formula  space group  case  theory  remark  result
orthorhombic Ba2CuF6 (110) surface  Cmce, No. 64  top layer F, then Ba  r²SCAN  -  filled surface states above valence top 0.18 eV; empty surface states below conduction bottom 0.53 eV; tensile surface stress averaged over directions 0.3 N/m
n = 3 Ruddlesden-Popper Ca4Ti3O10 (100) surface  -  top layer 3 O, then 2 O  r²SCAN  -  filled surface states above valence top 0.15 eV; tensile surface stress averaged over directions 1.1 N/m
rhombohedral KYO2 (10-11) surface  R-3m, No. 166  top layer half a plane of K, then O  r²SCAN  -  filled surface states above valence top 0.35 eV; tensile surface stress averaged over directions 0.4 N/m
ZnTiN2  I-42d  (110) surface, ending in ZnTiN2 over ZnTiN2  r²SCAN  -  filled surface states above valence top 0.15 eV; tensile surface stress averaged over directions 0.7 N/m
monoclinic Y2GeO5 (10-1) surface  C2/c, No. 15  top layer O, then O and Y  r²SCAN  -  filled surface states above valence top 0.27 eV; tensile surface stress averaged over directions 0.6 N/m
β-VO(SO4)  -  (100) facet, top layer O (out of O3S), then O, V, O2S (out of O3S), O, O and O3S  r2SCAN+U  -  filled surface states above valence top 0.83 eV; tensile surface stress averaged over directions -0.1 N/m
RbGdS2  R-3m  (10-11) surface, ending in half a plane of Rb over S  r2SCAN+rVV10  -  filled surface states above valence top 0.19 eV; tensile surface stress averaged over directions 0.4 N/m
tetragonal SnF4 (112) surface  I41/amd, No. 141  top layer F, then F and Sn  r²SCAN  -  filled surface states above valence top 0.14 eV; tensile surface stress averaged over directions 0.4 N/m
Pb2CrF7  P21/c  (011) surface, ending in F over F, F, Cr, F, Pb and F  r2SCAN+U  -  filled surface states above valence top 0.71 eV; tensile surface stress averaged over directions -0.1 N/m
Al(OH)2Br·2H2O  C2/c  (110) surface, ending in H over Br  r2SCAN+rVV10  -  filled surface states above valence top 0.53 eV; tensile surface stress averaged over directions 0.6 N/m
Ta3O7F  Cmmm  (131) surface, ending in half a plane of OF over 2 O  r²SCAN  -  filled surface states above valence top 0.35 eV; tensile surface stress averaged over directions 1.2 N/m
monoclinic Sr2Sn(OH)8 (001) surface  P21/c, No. 14  top layer half a plane of O4H2, then 2 H  r²SCAN  -  filled surface states above valence top 0.27 eV; empty surface states below conduction bottom 0.26 eV; tensile surface stress averaged over directions 0.2 N/m
monoclinic SrTeO3·H2O (110) surface  P21/c, No. 14  top layer Te, then H  r2SCAN+rVV10  -  filled surface states above valence top 0.22 eV; tensile surface stress averaged over directions 0.2 N/m
orthorhombic K2ZnCl4 (110) surface  Pna21, No. 33  top layer 2 Cl, then K  r2SCAN+rVV10  -  filled surface states above valence top 0.42 eV; tensile surface stress averaged over directions 0.0 N/m
CdI2-type CoBr2 (10-11) surface  -  top layer Br, then Co  r2SCAN+U+rVV10  -  filled surface states above valence top 0.31 eV; tensile surface stress averaged over directions 0.5 N/m
cubic LiSr4B3N6 (211) surface  Im-3m, No. 229  top layer half a plane of N, then half a plane of Sr2B2, N, half a plane of N and LiSr2B  r²SCAN  -  filled surface states above valence top 0.24 eV; empty surface states below conduction bottom 0.11 eV; tensile surface stress averaged over directions 0.1 N/m
monoclinic BaMn2O(PO4)2 (10-1) surface  C2, No. 5  top layer O, then O and O  r2SCAN+U  -  filled surface states above valence top 0.54 eV; empty surface states below conduction bottom 0.23 eV; tensile surface stress averaged over directions 0.8 N/m
monoclinic C10H10Cl4MnN2 (22-1) surface  C2/c, No. 15  top layer H (out of HCl), then half a plane of H, Cl (out of HCl) and CH  r2SCAN+rVV10  -  filled surface states above valence top 0.15 eV; empty surface states below conduction bottom 0.24 eV; tensile surface stress averaged over directions 0.3 N/m
tetragonal Ba7SrTi8O24 (100) surface  I4mm, No. 107  top layer half a plane of Ti8O16, then Ba7SrO8  r²SCAN  -  filled surface states above valence top 0.13 eV; empty surface states below conduction bottom 0.17 eV; tensile surface stress averaged over directions 2.0 N/m
monoclinic Li2BeSiO4 (010) surface  Pc, No. 7  top layer O, then LiBe, O and O  r²SCAN  -  filled surface states above valence top 0.47 eV; empty surface states below conduction bottom 0.63 eV; tensile surface stress averaged over directions -0.1 N/m
SrFe3(P2O7)2  P21/c  (010) surface, ending in O (out of FeO2) over O, P, O, FeO (out of FeO2) and O  r2SCAN+U  -  filled surface states above valence top 0.11 eV; tensile surface stress averaged over directions 0.0 N/m
monoclinic CoTi2O2(PO4)2 (10-1) surface  P21/c, No. 14  top layer O, then O, O, half a plane of P, O, O and Ti  r2SCAN+U  -  filled surface states above valence top 0.62 eV; empty surface states below conduction bottom 0.18 eV; tensile surface stress averaged over directions 0.8 N/m
Sr2ZnMoO6  I4/m  (100) surface, ending in O over O  r²SCAN  -  filled surface states above valence top 0.47 eV; tensile surface stress averaged over directions 0.8 N/m
trigonal CaMgMnF6 (10-12) surface  P-31c, No. 163  top layer F, then F and F  r2SCAN+U  -  filled surface states above valence top 0.41 eV; tensile surface stress averaged over directions 0.7 N/m
monoclinic CaNb2O6 (001) surface  C2/m, No. 12  top layer O, then Nb, O and O  r²SCAN  -  filled surface states above valence top 0.12 eV; tensile surface stress averaged over directions 3.3 N/m
YSnF7  P21  (001) surface, ending in F over 2 F  r²SCAN  -  filled surface states above valence top 0.44 eV; tensile surface stress averaged over directions 1.6 N/m
monoclinic LaGaTiO5 (110) surface  C2/c, No. 15  top layer O, then LaGaO  r²SCAN  -  filled surface states above valence top 0.26 eV; tensile surface stress averaged over directions -0.1 N/m
Sr3AlO4F  I4/mcm  (101) surface, ending in half a plane of O2F over Sr, O, SrAl, O, Sr, O2F and Sr  r²SCAN  -  filled surface states above valence top 0.27 eV; empty surface states below conduction bottom 1.35 eV; tensile surface stress averaged over directions 0.8 N/m
hexagonal Ca2NI (10-12) surface  P63/mmc, No. 194  top layer half a plane of Ca, then CaI  r²SCAN  -  filled surface states above valence top 0.32 eV; empty surface states below conduction bottom 0.75 eV; tensile surface stress averaged over directions 0.9 N/m
tetragonal SrAgTeF (101) surface  P4/nmm, No. 129  top layer Sr, then AgF  r²SCAN  -  filled surface states above valence top 0.42 eV; tensile surface stress averaged over directions -0.3 N/m
C10H13O11Pr  P-1  (111) surface, ending in H over H2O  r2SCAN+rVV10  4f levels left out  filled surface states above valence top 0.12 eV; tensile surface stress averaged over directions 0.2 N/m
KBH4  P42/nmc  (100) surface, ending in H over KBH2  r²SCAN  -  filled surface states above valence top 0.38 eV; tensile surface stress averaged over directions 0.1 N/m